DFT results

## NbW2Al (Immm)
PBEsol results
lattice constant a: 4.475 Å
lattice constant b: 4.478 Å
lattice constant c: 6.302 Å
density: 12.82 g/cm³
mean distance to the nearest neighbour: 2.736 Å
mean distance from Nb to its 8 nearest neighbours: 2.737 Å

## MoSi2-type AlAu2, Cd substituting for Al, 1/16 substitution
PBEsol results
substitution energy: 0.91 eV

## Sn2TaBa3O9 (P2/m, monoclinic), neutral O vacancy (site 4 of 4), calculated in a cell of 30 atoms
TASK results
density of states within about 0.4 eV of the Fermi level: 0.001 states/eV per atom

## MnRbCsI6 (F-43m, cubic)
r²SCAN+rVV10 results
magnetic moment: 0.33 μB per atom

## In5Ga3TeSe7 (P3m1), Hg substituting for In (site 5 of 5), 1 in 15
HSE06+D3(BJ) results
remark: doubtful: it includes the strain energy of another functional's geometry
substitution energy: 1.43 eV

## Mo8W (I4/mmm, tetragonal)
r²SCAN results
lattice constant a: 9.458 Å
lattice constant c: 3.154 Å

## Hf3Ti2Se9Te (P3m1)
r²SCAN+D3(BJ) results
lattice constant a: 3.696 Å
lattice constant c: 31.03 Å

## La2RuPt3As4 (P-4m2), neutral As vacancy (site 2 of 3), 30-atom cell, from the pure elements
rev-vdW-DF2 results
remark: doubtful: it includes the strain energy of another functional's geometry
formation energy: 0.86 eV

## Ba2PN3 (Cmcm, orthorhombic), (110) face, film thickness 16.4 Å
r²SCAN results
ionization energy: 2.37 eV

## AlGaNAs (Pmn2_1, orthorhombic), (100) face, film thickness 8.7 Å
HSE06 results
calculated band gap: 1.93 eV

## Nb2TaN3 (P-3m1, trigonal), Zr substituting for Nb (site 1 of 2), 1/16 substitution
HSE06 results
density of states within about 0.4 eV of the Fermi level: 0.165 states/eV per atom

## SiO2 (P2_12_12_1, orthorhombic)
HSE06 results
calculated widest gap near the Fermi level: 7.404 eV
calculated gap between filled and empty levels: 7.404 eV
expt.: SiO2 (phase not stated): band gap 9.0 eV (indirect)

## Ga2Ca2Sr (I4/mmm, tetragonal), (100) face, film thickness 12.1 Å
r²SCAN results
work function: 2.80 eV

## InSnI3 (R-3)
HSE06 results
volume: 47.3 Å³ per atom

## Al2Ga4P3Sb3 (P3m1, trigonal), Ge substituting for Ga (site 2 of 4), 1/12 substitution
r²SCAN+SOC results
remark: doubtful
substitution energy: 1.24 eV

## Al2InAs2Sb (P3m1, trigonal), neutral Sb vacancy (next to 4 In), calculated in a cell of 48 atoms
HSEsol results
calculated gap between filled and empty levels: 0.000 eV

## Al3Ag3Co (R3m, rhombohedral)
MACE-MPA-0 (machine-learned potential) results
bulk modulus: 94 GPa

## HfNb2VC4 (I4/mmm), (100) surface, 11.1 Å film
r²SCAN results
density of states within about 0.2 eV of the Fermi level: 0.425 states/eV per atom

## InFeMn7Nb3 (P3m1, trigonal), Sc substituting for Nb (next to 3 In, 12 Mn and 1 Nb), 1/9 substitution
r²SCAN+SOC results
substitution energy: 0.00 eV

## ReWS4 (P-1, triclinic), two-dimensional (2D) nanosheet, 2 layers thick
HSE06+D3(BJ) results
electron affinity: 5.63 eV

## B-type Sc2O3, Cu substituting for Sc (site 2 of 3), 1/12 substitution
SevenNet-l3i5 (machine-learned potential) results
substitution energy: 8.00 eV

## HgPbBaO2Br2 (Cm, monoclinic), (010) face, film thickness 6.2 Å
HSE06 results
ionization energy: 6.09 eV

## K3TaSeTe3 (R3m), Bi substituting for Te, 1 in 12
LDA results
remark: doubtful: it includes the strain energy of another functional's geometry
substitution energy: 2.34 eV

## Al2SiS (I-42d, tetragonal), (110) face, film thickness 15.7 Å
r²SCAN+D4 results
electron affinity: 4.38 eV

## Zn4CdMgS2Se4 (P1, triclinic)
r²SCAN results
bulk modulus: 63 GPa

## Hg2Rb4O (C2/m, monoclinic), (010) face, film thickness 6.3 Å
r²SCAN+D3(BJ)-ATM results
density of states within about 0.2 eV of the Fermi level: 0.638 states/eV per atom

## PtTe2 (Pa-3, cubic), neutral Te vacancy, 24-atom cell, Pt-rich growth conditions
r²SCAN results
remark: doubtful
formation energy: 0.94 eV

## BiMgRb (P4/nmm, tetragonal), (100) face, film thickness 4.9 Å
revTPSS results
ionization energy: 2.80 eV

## K2CsAsO4 (I-42m, tetragonal), (100) face, film thickness 6.4 Å
HSE06 results
calculated band gap: 4.33 eV

## Sn2Pb2S3Te (P-1, triclinic), (100) face, film thickness 13.8 Å
HISS results
remark: doubtful: it includes the strain energy of another functional's geometry
surface energy: 0.15 J/m²

## HgCd2S3 (P1, triclinic), Bi substituting for Cd (site 2 of 3), 1/12 substitution
r²SCAN results
lattice constant a: 5.944 Å
lattice constant b: 7.270 Å
lattice constant c: 8.413 Å
mean distance from the doped site to its 4 nearest neighbours: 2.716 Å
change in volume per atom: 2.505 %

## AlCoLa2O6 (R-3, rhombohedral)
HSE06 results
lattice constant a: 5.363 Å
lattice constant c: 13.03 Å
density: 7.059 g/cm³
mean distance to the nearest neighbour: 2.012 Å
shortest distance between two atoms: 1.896 Å